Calculated properties

Within r2SCAN+rVV10, the ligand transfer F* + GaCl3 → Cl* + GaFCl2, which hands Cl to a top Al atom (originally bonded to 2 O and 2 F) on fluorinated α-Al2O3(0001), θ(F) = 10.2 nm⁻² (in-plane supercell area: 1.37 nm2) (remark: not checked against measurements; the starting site has a lower form) is found to have an energy of the most strongly bound state found (relative to the separated reactants) of -1.28 eV and a reaction energy (from the most strongly bound state found to the separated products) of 1.83 eV.